First-principles data

We ran TM on HfNbRh$_{6}$ (No. 123) and found that its N(E) within ~0.4 eV of E$_{F}$ is 0.726 states/eV per atom.
We ran BEEF-vdW on CaPd$_{2}$GeP (No. 42) and found that its N(E) within ~0.4 eV of E$_{F}$ is 0.464 states/eV per atom.
When La2Zn4Al3Si (C222) is calculated with TM, the N(E) within ~0.4 eV of E$_{F}$ is 0.279 states/eV per atom.
We ran DFT (r2SCAN) on Zr$_{4}$AuAs (No. 124) and found that its N(E) within ~0.4 eV of E$_{F}$ is 0.737 states/eV per atom.
When Bi$_{2}$In$_{3}$SbTe$_{9}$ (No. 8) is calculated with DFT-LDA, the N(E) within ~0.4 eV of E$_{F}$ is 0.290 states/eV per atom.
When Hf$_{2}$TaSn$_{2}$Se$_{10}$ (No. 12) is calculated with DFT (PBEsol), the N(E) within ~0.4 eV of E$_{F}$ is 0.235 states/eV per atom.
When MgNi6Ge6 (P6/mmm) is calculated with DFT-LDA, the N(E) within ~0.4 eV of E$_{F}$ is 0.480 states/eV per atom.
We ran DFT (r2SCAN) on a neutral O vacancy (site 2 of 3) in Sr3CaFe4O12 (P4/mmm) (40-atom cell) and found that its N(E) within ~0.4 eV of E$_{F}$ is 0.179 states/eV per atom, its spin polarization around the Fermi energy is -21.18 % and its maximum local spin moment is 3.533 Bohr magnetons.
We ran DFT (PBEsol) on a neutral La antisite on the Ir site (La$_{Ir}$) (site 2 of 3) in LaIr$_{2}$Ge (No. 141) (periodic cell with 32 atoms) and found that its N(E) within ~0.4 eV of E$_{F}$ is 0.425 states/eV per atom.
We ran DFT (r2SCAN) on Sc$_{3}$GeS$_{2}$ (No. 164) and found that its N(E) within ~0.4 eV of E$_{F}$ is 0.388 states/eV per atom.
When a neutral vacancy on the Ta sublattice (V$_{Ta}$) (site 2 of 2) in ordered Ta$_{0.5}$Nb$_{0.5}$N (No. 189) (periodic cell with 36 atoms) is calculated with DFT (r2SCAN), the N(E) within ~0.4 eV of E$_{F}$ is 0.177 states/eV per atom.
We ran r2SCAN+rVV10 on a neutral vacancy on the Re sublattice (V$_{Re}$) (4-fold site) in Mo$_{2}$Re$_{2}$S$_{5}$Te$_{3}$ (No. 6) (periodic cell with 48 atoms) and found that its N(E) within ~0.4 eV of E$_{F}$ is 0.337 states/eV per atom.
When Nb2Ni2GeSi (P4mm) is calculated with DFT (PBEsol), the N(E) within ~0.4 eV of E$_{F}$ is 0.700 states/eV per atom.
When Cu substituting for Mn (Cu$_{Mn}$) (site 2 of 4) in Nb$_{3}$WMn$_{8}$ (No. 156) (1 out of 24) is calculated with DFT-LDA, the N(E) within ~0.4 eV of E$_{F}$ is 1.333 states/eV per atom.
We ran vdW-DF3-opt1 on Sr$_{8}$BiSb$_{5}$ (No. 82) and found that its N(E) within ~0.4 eV of E$_{F}$ is 0.771 states/eV per atom.
We ran hybrid DFT (HSE06) on Ni$_{2}$InTe (No. 57) and found that its N(E) within ~0.4 eV of E$_{F}$ is 0.445 states/eV per atom.
When a neutral C interstitial in YPt2B2C (I4/mmm) (30-atom cell) is calculated with vdW-DF2, the N(E) within ~0.4 eV of E$_{F}$ is 0.288 states/eV per atom.
We ran HSEsol on neutral interstitial La (La$_{i}$) in La$_{6}$IrTe$_{2}$ (No. 157) (periodic cell with 27 atoms) and found that its N(E) within ~0.4 eV of E$_{F}$ is 0.744 states/eV per atom.
When Y$_{8}$As$_{3}$PS$_{3}$ (No. 166) is calculated with hybrid DFT (HSE06), the N(E) within ~0.4 eV of E$_{F}$ is 0.315 states/eV per atom.
We ran DFT (PBEsol) on Cu substituting for Co (Cu$_{Co}$) in ZrCoZn$_{4}$ (No. 51) (Cu doping level: 25%) and found that its N(E) within ~0.4 eV of E$_{F}$ is 0.485 states/eV per atom.
When a neutral Mn vacancy in Mn2Sb2O7 (Fd-3m) (44-atom cell) is calculated with DFT (PBEsol) (remark: not the ground state), the N(E) within ~0.4 eV of E$_{F}$ is 0.138 states/eV per atom, the spin polarization around the Fermi energy is 93.83 %, the total spin moment m$_{s}$ of the cell is 32.97 Bohr magnetons and the maximum local spin moment is 4.494 Bohr magnetons.
When Pb substituting for W (Pb$_{W}$) in D019 WIr$_{3}$ (No. 194) (1 out of 6) is calculated with DFT (r2SCAN), the N(E) within ~0.4 eV of E$_{F}$ is 0.472 states/eV per atom.
We ran SOGGA on P substituting for C in TaMo4CN4 (P3m1) (1 in 4) and found that its N(E) within ~0.4 eV of E$_{F}$ is 0.425 states/eV per atom.
When B substituting for C (B$_{C}$) in TiCr$_{2}$AlC$_{2}$ (No. 194) (1 out of 16) is calculated with DFT (r2SCAN), the N(E) within ~0.4 eV of E$_{F}$ is 0.472 states/eV per atom, the spin polarization around the Fermi energy is 38.30 %, the total spin moment m$_{s}$ of the cell is 28.52 Bohr magnetons and the maximum local spin moment is 1.891 Bohr magnetons.